First-principles data

NiCu3Ag [Cm] | RPA@r²SCAN | NiCu4–NiAg4 mixing energy (I4/m endmembers as reference) 46.90 meV per atom